Calculated properties

Compound & Space group & Case & Method & Result \\
\hline
La$_{2}$Ge$_{2}$Se & R$\bar{3}$m, no. 166 & at 6 GPa & PBEsol & density of electronic states g(E) within roughly 0.2 eV on either side of the Fermi level 0.338 states/eV per atom \\
RbInF2Cl2 & P4/mmm & - & PBEsol & conduction-band effective mass 0.37 mₑ \\
WVTaSi$_{6}$ & Fmm2, no. 42 & - & HSE06 & calculated band-gap energy 0.00 eV \\
NiIr$_{2}$ & Immm, no. 71 & - & HSE06 & density of electronic states g(E) within roughly 0.2 eV on either side of the Fermi level 0.751 states/eV per atom; Fermi-surface average of v$_{F}$ 5.506 10⁵ m/s \\
Al$_{2}$Ga$_{4}$HgAgY$_{2}$ & C222, no. 21 & - & HSE06 & formation energy from the elements -0.46 eV per atom \\
AcSr$_{2}$NaSe$_{4}$ & P2/m, no. 10 & - & r2SCAN & harmonic mean of the directional hole effective masses 0.746 mₑ; highest zone-center phonon frequency of the computed cell 166.9 1/cm \\
Ru$_{2}$LaSiAs & I4mm, no. 107 & - & r2SCAN & cell volume per atom 18.2 Å^3/atom \\
Mg2SeTe & I-42d & - & PET-OMAD-S (machine-learned potential) & Hill shear modulus 10.40 GPa; Young's modulus E in the Hill approximation 28.59 GPa; elastic tensor component C$_{11}$ 46.00 GPa; elastic tensor component C$_{12}$ 33.95 GPa; elastic tensor component C$_{13}$ 34.15 GPa; elastic tensor component C$_{33}$ 44.83 GPa \\
Ir$_{2}$YGeP & I4mm, no. 107 & - & PET-OMat-S (machine-learned potential) & elastic tensor component C$_{44}$ 55.18 GPa; isotropic Poisson ratio (VRH) 0.299; polycrystalline longitudinal sound velocity 4.732 km/s; polycrystalline transverse sound velocity 2.534 km/s; elastic-constant Debye temperature T$_{D}$ 328.5 K \\
Ru$_{2}$VTa & P4/mmm, no. 123 & - & r2SCAN & density of electronic states g(E) within roughly 0.2 eV on either side of the Fermi level 1.455 states/eV per atom; Fermi-surface average of v$_{F}$ 3.300 10⁵ m/s \\
Be$_{2}$LiKAs$_{2}$ & P$\bar{3}$m1, no. 164 & - & r2SCAN+D3(BJ) & calculated band-gap energy 1.62 eV \\
Be$_{2}$BaSb$_{2}$ & I4/mmm, no. 139 & - & PBEsol & cell volume per atom 23.5 Å^3/atom \\